First-principles data

amorphous SiO2 with 4.1 OH per nm², reaction O-H* + Ru(acac)2(CO)2 → O-Ru(acac)(CO)2* + Hacac (Ru(acac)2(CO)2 = bis(acetylacetonato)dicarbonylruthenium), 1.45 nm² cell, gas at 10 Pa by transition-state theory on ωB97M-V//r²SCAN+rVV10 (remark: r2SCAN+rVV10 missed its lab check on sticking probabilities; an approximate top, which may be no true saddle; crowded by its periodic images; one patch of a glass that a learned potential made; the product can fall back, so it assumes a further step that takes 1 s; the saddle may be that of another motion; the slab has a lower form) => log10(net TOF / s⁻¹) at 150 °C, without competing reactions -6.2, log10(net TOF / s⁻¹) at 250 °C, without competing reactions -7.8, log10(net TOF / s⁻¹) at 350 °C, without competing reactions -6.4, log10(net TOF / s⁻¹) at 450 °C, without competing reactions -5.3
W on the Hf sublattice at the 180° domain boundary on (010) in polar orthorhombic Hf0.5Zr0.5O2 (Pca2_1, No. 29), tetragonal motif maintained, polar layers lined up, layer-by-layer cation alternation along the c axis, +2 charge state, defect at x = 0, y = 0, z = 0 of the nonpolar parent cell, 1 defect per 53 Å² of domain wall by r²SCAN+rVV10 (remark: not checked against measurements; the wall slides freely from some places; uncorrected for its images' field, which can attract the wall) => binding energy of the defect to the domain wall, positive for attraction 0.625 eV
asymmetric 50.1° grain boundary (2 -3 0)/(-2 8 -7) (Σ39) in fcc Al by PBEsol + Landauer transport (remark: the same calculation in r2SCAN missed its lab check; a lower structure may exist) => area-normalized resistance 0.369 fΩ m², average probability that an electron coming from the (2 -3 0) grain is reflected 35.2 %, average probability that an electron coming from the (-2 8 -7) grain is reflected 34.8 %, G/A (Landauer) 0.9493 ×10¹⁵ S/m²
sublimation Ga2(C2H7N2)2H4(s) → Ga2(C2H7N2)2H4(g) (C2H7N2 has SMILES CN(C)[NH-]), molecular crystal, space group Cc, 2 formula units per primitive cell by PBE0-D4//rev-vdW-DF2 (remark: the same calculation in rev-vdW-DF2 missed its lab check on differences between like compounds) => electronic energy change on sublimation (no vibrational terms) 104.7 kJ/mol, heat of sublimation at 298 K 99.2 kJ/mol, dispersion component (D4) of the static energy of sublimation 93.8 kJ/mol
InGaZnO4 (P2/m), interstitial F next to interstitial F, with its cations ordered, in its lowest form at each charge by HSE06 (remark: not checked against measurements) => shift of the defect formation energy on -1.5% hydrostatic volume change, q = -2, Fermi level pinned at the valence band maximum 217 meV, shift of the defect formation energy on +1.5% hydrostatic volume change, q = -2, Fermi level pinned at the valence band maximum -227 meV, formation energy at -2% (001) biaxial strain relative to the unstrained crystal, charge state -2, Fermi level at the valence band maximum 890 meV, formation energy at +2% (001) biaxial strain relative to the unstrained crystal, charge state -2, Fermi level at the valence band maximum -875 meV, change in defect formation energy at -1% strain under uniaxial stress along [100], charge state -2, Fermi level at the VBM 101 meV, change in defect formation energy at +1% strain under uniaxial stress along [100], charge state -2, Fermi level at the VBM -95 meV
amorphous GaZnO_x (Ga/Zn = 2/1), Ga atom (neighbours O at 1.82, 1.83, 1.83 and 1.85 Å; nearest metal Zn at 3.03 Å; 4.66 Å from the defect) at an O vacancy holding one H (charge 0; as H on metal; the missing O was bonded to 3 Ga; nearest metals Ga at 1.7 Å, Ga at 1.7 Å, Ga at 2.0 Å, Ga at 3.3 Å and Zn at 3.4 Å) by HSE06 on r²SCAN geometries (remark: not checked against measurements; a learned potential made the glass; this method's Ga and In couplings were 30 to 70% too small in two measured radicals; the isotropic part lacks core polarization; this form is never the stable one in HSE06) => isotropic average Tr(A)/3 of the ⁶⁹Ga hyperfine tensor 37.2 MHz, smallest-magnitude principal value of the ⁶⁹Ga hyperfine tensor 35.2 MHz, ⁶⁹Ga hyperfine principal value (intermediate in magnitude) 35.6 MHz, ⁶⁹Ga hyperfine tensor eigenvalue of greatest magnitude 40.7 MHz
an extra Co atom in amorphous HfSiO4, charge +2, mean over cells' lowest sites by r²SCAN (remark: a learned potential made the glass) => q_Bader(Co) 1.40 e, net magnetic moment (spin) 3 Bohr magnetons
bare (110)-oriented surface of rutile-structured SnO2, surface O atom (bonded to 2 Sn, and to Hf of the adsorbate; 0.1 Å below the adsorbate-free surface's top heavy atom; one of 2 alike) beside the adsorbed product of the step HfCl4 → HfCl3* + Cl*, areal coverage of 0.78 per square nanometer by r²SCAN ΔSCF on r²SCAN+rVV10 geometries (remark: its lab check passed, but had no case like this; the product may have lower forms) => O 1s core-level binding energy (CLBE, from the surface's pre-adsorption vacuum level, aligned to one measured peak) 536.93 eV, ΔE_B(O 1s) relative to the substrate line -0.01 eV, O 1s CLS in the initial-state approximation, relative to the substrate peak -0.01 eV, core-hole screening contribution to the O 1s BE shift relative to the substrate signal 0.00 eV
orthorhombic HfSi (Pnma) by r²SCAN + defect scattering theory (remark: not checked against measurements; this defect holds the excess only below a site fraction of about 3e-08 at 400 °C; only the initial slope, as a whole at.% may add far less; spin-orbit coupling would change it) => residual resistivity per at.% excess Si in the dilute limit, with Hf vacancies as the compensating defect 185 μΩ-cm
gas-phase reaction SnMeCl3 → SnCl3 + Me by ωB97M(2)//PBE0-D3(BJ) => BDE at 298 K 293.7 kJ/mol
gas-phase dissociative electron attachment e⁻ + SnH2Me → SnH2 + CH3⁻ by PBE0-D3(BJ)//ωB97X-D3(BJ) (remark: not checked against measurements) => 0 K thermochemical threshold energy 1.83 eV
monoclinic HfZrO4 (Pc), C_{O}–Al_{Hf} pair, ordered alloy, lowest-energy configuration for each charge state by r²SCAN (remark: not checked against measurements) => defect relaxation volume for q = 0 4.7 Å3
Al2O3, Al primary knock-on atom (PKA), α-Al2O3 structure type, 6 coordinating O atoms, supercell of 190 atoms at 0 K, initial momentum approx. 3° off one of its bonds in the direction of that neighbour, 3° from the vector to a coordinating atom, polar angle 115° from c, O atom 1.9 Å ahead lying 0.1 Å off the recoil line, individual trajectory with initial kinetic energy 39.1 eV by HSE06 on r²SCAN geometries (remark: not checked against measurements) => excess energy of the relaxed damaged cell over the undamaged cell 11.25 eV
Al(CH3)2F* → Al(CH3)2* + F* on Al/Ir-terminated IrAl(110) by r²SCAN+rVV10//rev-vdW-DF2 (remark: the same calculation in rev-vdW-DF2 missed its lab check) => E_a from the adsorbed reactant 1.17 eV, apparent activation energy relative to the gas-phase reactant -1.24 eV
uncovered (110) face of molybdenum, O atom (bonded to C, and to 3 Mo of the surface) of intact adsorbed acetone, areal coverage of 0.89 per square nanometer by r²SCAN ΔSCF on r²SCAN+rVV10 geometries => binding energy E_b of the oxygen 1s level with respect to the Fermi energy after calibration to one experimental line 531.79 eV
H-terminated Si(001)-(2×1) except at the reaction site, reaction Si2H6(g) → SiH3* + SiH3* (dissociative adsorption; SiH3 goes to the Si atom and SiH3 to the Ge atom) at the two atoms of one dimer (bare Si and bare Ge), 2.36 nm² simulation cell by transition-state theory on HSE06-D3(BJ)//r²SCAN+rVV10 (remark: r2SCAN+rVV10 missed its lab check on barriers) => log₁₀ of the first-order rate constant for reaction from the adsorbed state, in s⁻¹, at 800 °C 9.2, log₁₀ of the first-order rate constant for reaction from the adsorbed state, in s⁻¹, at 1000 °C 9.7
CH3OH(ads) → CH3O(ads) + H(ads) on Rh(111) at a CO precoverage of 9.9 nm⁻², periodic surface cell of 1.01 square nanometres by rev-vdW-DF2 (remark: this method missed its lab check on clean surfaces' barriers; the barrier may be too high, as the path starts above the reactants' lowest state) => E_a from the adsorbed reactant 1.36 eV, reverse activation energy relative to the separately adsorbed products 0.88 eV, apparent activation energy relative to the gas-phase reactant 0.63 eV, coverage-induced shift of the transition-state energy from its clean-surface value, both relative to the gas phase 0.47 eV
W_4 on clean β-Si3N4(0001), most stable horizontal arrangement by r²SCAN+rVV10 (remark: the surface is metastable, as it has a lower form; the flat form isn't level) => closest W···W contact within the cluster 2.36 angstrom, d_min(N_surf) 1.93 angstrom, sum of the Bader charges of the cluster atoms 2.99 e, Σm_Hirshfeld over the cluster atoms (spin only) 0.2 Bohr magnetons, binding energy of the cluster to the surface, relative to the free cluster in the same frozen geometry (positive if bound) 16.87 eV
N2O/C54-TiSi2(001), clean surface, coverage 0.64 per nm², reacted: split into N2 (on Ti) and O (on Si and Ti), 1 N-O bond opened by optB88-vdW (remark: not checked against measurements; the thin slab distorts; the surface is metastable, as it has a lower form; other products may be lower) => adsorption energy of the reacted state relative to the gas-phase molecule (negative if exothermic) -5.41 eV
ZrO2:Si (Pca2₁, Si on 6.25% of cation sites), (001) layer under equibiaxial strain of -3%, one Zr30Si2O64 special quasi-random cell, domain-wall-free polarization reversal through the tetragonal phase by r²SCAN+rVV10 (remark: the tetragonal structure is distorted) => average anion displacement during polarization switching, measured against the cations 0.578 angstrom, effective charge per anion over the polarisation reversal path -2.03 e
CF2/m-ZrO2(-111) (clean surface), coverage 0.75 per nm², reacted: split into CF (on O and Zr) and F (on Zr), 1 C-F bond opened by HSE06-D3//r²SCAN+rVV10 (remark: not checked against measurements; other products may be lower) => adsorption energy of the reacted state relative to the gas-phase molecule (negative if exothermic) -3.26 eV
intermediate of the gas-phase ligand exchange RhCp(CO)2 + Al(CH3)3 → Rh(CH3)(CO)2 + Al(CH3)2Cp, singlet, both breaking and forming bonds present, off the reaction path by PBE0-D3(BJ)//ωB97X-D3(BJ) (remark: not checked against measurements) => relative enthalpy ΔH at 298 K (isolated reactants taken as zero) 12.1 kJ/mol
tetragonal LuNiBC (P4/nmm), r2SCAN lattice parameters and atomic positions by r²SCAN => average Fermi velocity 6.00 ×10⁵ m/s
the reaction Al(C2H5)2F* → Al(C2H5)2* + F* on Al/Rh-terminated RhAl(110) by r²SCAN+rVV10//rev-vdW-DF2 (remark: this method puts whole depositions too far uphill) => energy change of the surface reaction, each species adsorbed on its own 0.87 eV
wurtzite ZnO (P6_3mc), O_{i} defect, charge +1, C1 symmetry, atom: the defect's O, with 1 O and 2 Zn as neighbours by r²SCAN (remark: a nearby empty level may soften the modes too much) => largest eigenvalue of the on-site force-constant matrix (all other atoms held fixed) 31.6 eV/Å², intermediate principal value of the onsite force-constant tensor Φ_ii (all other atoms clamped) 11.0 eV/Å², minimum principal value of the onsite force-constant tensor Φ_ii (all other atoms clamped) 1.43 eV/Å²
gaseous Y(vinyl)Cl2, name: dichloro(vinyl)yttrium by ωB97X-D3(BJ) => stockholder (Hirshfeld) charge on Y 0.81 e, q_Hirshfeld(vinyl) -0.18 e, q_Hirshfeld per Cl atom -0.32 e
gas-phase reaction S(NEtMe)2 → S(NHMe)(NEtMe) + C2H4 by PBE0-D3(BJ) (remark: not checked against measurements) => ΔH‡ (298 K), one step 276.0 kJ/mol, Δ‡S (one step, 298 K, 1 bar) -6 J/(mol K)
thermal ALD of Al3Sc on Al/Sc-terminated Al3Sc(111) from Sc(N(CH3)2)3, then AlI3, then H2, doses: 10 Pa for 2 s then 100 Pa for 10 s then 100 Pa for 10 s, with 5 s purges by a mean-field microkinetic model on r²SCAN+rVV10//rev-vdW-DF2 (worse than guessing on published processes) (remark: this model missed its lab check; growth from the precursor alone may be false; the model has no sink for the precursor's carbon, so any that stays limits growth; saturation is unsure, as dense layers rebuild the surface; no growth of Al3Sc, with solid ScN favoured; that may be false, as this functional puts deposition too far uphill) => net Al gain per ALD cycle at a substrate temperature of 200 °C 0.00 atoms/nm², net Sc gain per ALD cycle at a substrate temperature of 200 °C 0.00 atoms/nm²
hydroxylated m-HfO2(001) at a bridging OH coverage of 7.6 nm⁻², surface O atom (bonded to 2 Hf, and to Hf of the adsorbate; 0.1 Å below the adsorbate-free surface's top heavy atom; O-Hf 2.05 to 2.15 Å, O-adsorbate Hf 2.03 Å; one of 2 alike) beside the adsorbed product of the step O-H* + O-Hf(NEtMe)3* → (O)2Hf(NEtMe)2* + HNEtMe (earlier: Hf(NEtMe)4 binds at O-H and loses NEtMe as HNEtMe), areal coverage of 0.95 per square nanometer by r²SCAN ΔSCF on r²SCAN+rVV10 geometries (remark: its lab check passed, but had no case like this; the product may have lower forms) => O 1s core-level binding energy (CLBE, from the surface's pre-adsorption vacuum level, aligned to one measured peak) 535.03 eV, ΔE_B(O 1s) relative to the substrate line -0.27 eV, O 1s CLS in the initial-state approximation, relative to the substrate peak -0.33 eV, core-hole screening contribution to the O 1s BE shift relative to the substrate signal 0.06 eV
cubic HfZn22 (Fd-3m) by RPBE//rev-vdW-DF2 (remark: not checked against measurements) => ΔE_f 0.0 eV per atom
gaseous Ir(CO)(PMe3), name: carbonyl(trimethylphosphine)iridium by PBE0-D3(BJ)//ωB97X-D3(BJ) (remark: not checked against measurements) => vertical IP 7.14 eV, vertical detachment energy of the anion 1.59 eV
the reaction SiClN(CH3)2* → N(CH3)2* + SiCl* on Si-terminated NiSi2(111) by rev-vdW-DF2 (remark: not checked against measurements) => energy change of the surface reaction, each species adsorbed on its own 0.27 eV